First-principles data

1. Nb2CSi (space group P63/mmc), (11-20) surface, 4.8 Å film: HSE06 (remark: doubtful: it includes the strain energy of another functional's geometry) E<sub>surf</sub> 2.5 J/m2
2. LaPtPdIn (space group P-6m2), (11-20) surface, 4.6 Å film: PBEsol E<sub>surf</sub> 1.1 J/m2
3. LiPF6 (space group Fm-3m), (001) surface, 14.6 Å film: optB88-vdW (remark: doubtful: it includes the strain energy of another functional's geometry) E<sub>surf</sub> 0.2 J/m2
4. Ru<sub>3</sub>Ti<sub>5</sub>(110) (space group P4/mmm, #123), 4.3 Å thick film: HSE06 (remark: doubtful: it includes the strain energy of another functional's geometry) E<sub>surf</sub> 2.4 J/m2
5. La2Cu2O5 (space group Pbam), (100) surface, 10.8 Å film: SevenNet-l3i5 (machine-learned potential) E<sub>surf</sub> 1.3 J/m2
6. NbMo8 (space group I4/mmm), (110) surface, 20.0 Å film: LDA (remark: doubtful: it includes the strain energy of another functional's geometry) E<sub>surf</sub> 3.4 J/m2
7. MgRuNiGa (space group F-43m), (110) surface, 8.4 Å film: PBEsol E<sub>surf</sub> 1.7 J/m2
8. GaAl2Sb3 (space group Cc), (010) surface, 13.0 Å film: PBEsol E<sub>surf</sub> 0.6 J/m2
9. PtY<sub>5</sub>S<sub>4</sub>(100) (space group I4/mmm, #139), 5.9 Å thick film: r²SCAN+SOC (remark: doubtful: it includes the strain energy of another functional's geometry) E<sub>surf</sub> 1.2 J/m2
10. CsLiCdTe2 (space group I-4m2), (100) surface, 6.9 Å film: r²SCAN E<sub>surf</sub> 0.4 J/m2
11. CuMgBaAs<sub>2</sub>(100) (space group I-4m2, #119), 8.4 Å thick film: PBEsol E<sub>surf</sub> 0.8 J/m2
12. Rh<sub>7</sub>V<sub>3</sub>(110) (space group C2/m, #12), 14.5 Å thick film: HSE06 (remark: doubtful: it includes the strain energy of another functional's geometry) E<sub>surf</sub> 2.7 J/m2
13. ordered RuGe<sub>0.5</sub>Si<sub>0.5</sub>(001) (space group P2<sub>1</sub>, #4), 9.5 Å thick film: PBEsol E<sub>surf</sub> 2.5 J/m2
14. MnCs<sub>2</sub>F<sub>2</sub>Cl<sub>4</sub>(100) (space group I4/mmm, #139), 13.8 Å thick film: HSE06 E<sub>surf</sub> 0.1 J/m2
15. Hf3ZrBi2As2 (space group P3m1), (11-20) surface, 9.8 Å film: HISS (remark: doubtful: it includes the strain energy of another functional's geometry) E<sub>surf</sub> 1.4 J/m2
16. ordered Sr<sub>0.375</sub>Ca<sub>0.625</sub>(11-20) (space group R-3m, #166), 6.0 Å thick film: MACE-MPA-0 (machine-learned potential) E<sub>surf</sub> 0.4 J/m2
17. TaLa<sub>2</sub>N<sub>3</sub>O(100) (space group Immm, #71), 5.9 Å thick film: HISS (remark: doubtful: it includes the strain energy of another functional's geometry) E<sub>surf</sub> 1.7 J/m2
18. Al<sub>2</sub>GaC(10-10) (space group P6<sub>3</sub>/mmc, #194), 13.2 Å thick film: r²SCAN E<sub>surf</sub> 1.4 J/m2
19. Sr5SSe4 (space group I4/mmm), (100) surface, 4.4 Å film: PBEsol E<sub>surf</sub> 0.7 J/m2
20. Ba<sub>2</sub>OHI(100) (space group C2/m, #12), 18.2 Å thick film: HISS (remark: doubtful: it includes the strain energy of another functional's geometry) E<sub>surf</sub> 0.3 J/m2
21. LiLuF4 (space group I41/a), (101) surface, 9.2 Å film: r²SCAN (remark: doubtful: the cell's symmetry or starting geometry may have kept it from a lower structure) E<sub>surf</sub> 1.2 J/m2
22. YMg<sub>2</sub>Sr(110) (space group P4/mmm, #123), 13.9 Å thick film: LDA (remark: doubtful: it includes the strain energy of another functional's geometry) E<sub>surf</sub> 0.8 J/m2
23. tetragonal WBaO<sub>4</sub>(001), 9.4 Å thick film: PBEsol E<sub>surf</sub> 0.4 J/m2
24. KSrRhH6 (space group F-43m), (110) surface, 8.1 Å film: r²SCAN+D3(BJ)-ATM E<sub>surf</sub> 0.6 J/m2